First-principles data

N1 O6 Ta3 (Cm), Tc at the Ta position by r2SCAN, against HSE06's band edges => donor ionization energy ΔE_D from the conduction band edge 1.75 eV, acceptor ionisation energy (E_A − E_V) 1.73 eV
vacancy-ordered double perovskite Rb₂SnBr₆ by r2SCAN+rVV10 => mean atomic volume 33.0 Å³ per atom
anti-Th3P4-type La₄Sb₃ by r2SCAN meta-GGA => shear modulus of elasticity 28 GPa, Young's modulus 73 GPa
ordered Cs₀.₅Na₀.₅Au (Pnma) by r2SCAN meta-GGA => formation energy -0.33 eV/atom
Ca5 Cr3 O12 (Pnma) by r2SCAN meta-GGA => net magnetic moment μ 0.20 μB per atom
MgPtIn (Pnma), (201) surface by r2SCAN meta-GGA => work function Φ 3.89 eV
Al3 Gd2 (R3̄m), (0001) face by r2SCAN meta-GGA => work function Φ 3.03 eV
Mg8Ir7VF48 (R-3) by r2SCAN meta-GGA => formation energy -2.60 eV/atom
Cu1 Pb3 Zr5 (P6₃/mcm) by r2SCAN+rVV10 => formation energy -0.41 eV/atom
Fe1 O12 P3 Ti1 Zn1 (R3c) by r2SCAN+U => shear modulus of elasticity 57 GPa, Young's modulus 152 GPa
Mo1 Pt3 Si4 (Pnma) by r2SCAN meta-GGA => bulk modulus B 204 GPa
Hf3ZnN (Cmcm) by r2SCAN+rVV10 => elongation of the crystal's equilibrium form 1.01, flatness of the Wulff construction 1.048, dominant facet family's share of the equilibrium crystal shape (ECS) area 28 %, weighted surface energy of the Wulff shape 2.39 J/m², formation energy of a 5 nm nanoparticle -0.712 eV/atom, particle sphericity from the Wulff construction 0.95
TiTaO4 (I41md) by r2SCAN meta-GGA => net magnetic moment μ 0.00 μB per atom
CuIn3Se5 (P1), (01-1) surface by r2SCAN meta-GGA => specific surface energy 0.44 J/m²
Ru2 Y1 Zr1 (P4/mmm), (103) face by r2SCAN+rVV10 => specific surface energy 2.37 J/m²
Pb5Bi3 (I4/mcm) by HSE06 with spin-orbit coupling => spin–orbit lowering of the HSE06 gap E_g 0.00 eV
Ir1 Ni3 Zr4 (Pmm2) by r2SCAN meta-GGA => formation energy -0.58 eV/atom
Pt2Ge (I4/mmm), (111) surface by r2SCAN meta-GGA => work function Φ 5.02 eV
B2 Co1 Nb1 (Pnma), (110) face by r2SCAN meta-GGA => specific surface energy 3.15 J/m²
N48 Os1 Sc16 W15 (P1) by r2SCAN meta-GGA => mean atomic volume 11.6 Å³ per atom
As1 Be1 F1 O4 Ra1 (Cc) by r2SCAN+rVV10 => mass density 5.96 g/cc, energy above the convex hull of competing phases -50 meV per atom, energy of cohesion 5.27 eV/atom
Bi3ScSe6 (P21/m) by r2SCAN+rVV10 => mass density 6.95 g/cc, energy above the convex hull of competing phases 85 meV per atom, energy of cohesion 3.54 eV/atom
Ge2 N6 Sr5 (C2/c) by r2SCAN+rVV10, without spin-orbit coupling, over all directions => average electron effective mass 0.31 m_0
Cu2 In2 S5 Zn1 (Cm) by r2SCAN meta-GGA => shear modulus of elasticity 28 GPa, Young's modulus 76 GPa
As1 Cl5 Cs2 (I4mm) by r2SCAN+rVV10 => mean atomic volume 33.2 Å³ per atom
CsCl-type HfRh by RPA on RPBE's orbitals, for r2SCAN+rVV10's lowest face => surface energy γ (RPA) 1.78 J/m²
Cu by r2SCAN meta-GGA => mass density 9.25 g/cc, energy above the convex hull of competing phases -2 meV per atom, energy of cohesion 3.89 eV/atom, total DOS at the Fermi energy 0.28 per eV per atom [measured: density 8.94 g/cm³ (fcc), cohesive energy 3.5 eV per atom (0 K)]
Cr1 O24 Sc7 Y8 (P1̄), (201) face by r2SCAN meta-GGA => specific surface energy 1.44 J/m²
Cd1 Hg2 O6 S1 (P1̄) by r2SCAN+rVV10 => formation energy -1.15 eV/atom
Mg1 O6 W2 (Pmn2₁) by r2SCAN+U => mean atomic volume 11.6 Å³ per atom
HoAu2Zn9 (I41/amd), (210) surface by BEEF-vdW, on RPBE's structures => BEEF-vdW adsorption energy of OH -1.35 eV, ΔE_ads of Cl* (DFT, BEEF-vdW) -1.89 eV, BEEF-vdW adsorption energy difference E_ads(Cl) − E_ads(OH) -0.55 eV
O5 Si1 Sr3 (I4/mcm), (112) face by r2SCAN meta-GGA => specific surface energy 1.05 J/m²